DFT-PBE gives CuAl3 in R-3m a Drude plasma energy (mean over directions) of 9.586 eV, a Drude plasma energy (in the basal plane) of 9.516 eV, a Drude plasma energy (along c) of 9.726 eV, a resistivity times mean free path, ρλ (mean over directions) of 6.771 10⁻¹⁶ Ω m², a resistivity times mean free path, ρλ (in the basal plane) of 6.735 10⁻¹⁶ Ω m² and a resistivity times mean free path, ρλ (along c) of 6.843 10⁻¹⁶ Ω m².

DFT-PBEsol gives Ag2CuAl in I-4m2, #119 (remark: doubtful) a Drude plasma energy (mean over directions) of 8.090 eV and a Drude plasma energy (in the basal plane) of 8.431 eV.

DFT-PBEsol gives B2 ScPt in Pm-3m a Drude plasma energy (mean over directions) of 7.301 eV and a resistivity times mean free path, ρλ (mean over directions) of 7.195 10⁻¹⁶ Ω m².

optB88-vdW predicts that CsCl-type YRh has a Drude plasma energy (mean over directions) of 4.084 eV and a resistivity times mean free path, ρλ (mean over directions) of 15.10 10⁻¹⁶ Ω m².

DFT-PBEsol predicts that Ge5C in P3m1, #156 has a Drude plasma energy (mean over directions) of 1.587 eV, a Drude plasma energy (in the basal plane) of 1.873 eV, a Drude plasma energy (along c) of 0.737 eV, a resistivity times mean free path, ρλ (mean over directions) of 107.2 10⁻¹⁶ Ω m², a resistivity times mean free path, ρλ (in the basal plane) of 80.15 10⁻¹⁶ Ω m² and a resistivity times mean free path, ρλ (along c) of 330.8 10⁻¹⁶ Ω m².

DFT-PBE gives L12 LaSn3 in Pm-3m a Drude plasma energy (mean over directions) of 6.803 eV and a resistivity times mean free path, ρλ (mean over directions) of 9.870 10⁻¹⁶ Ω m².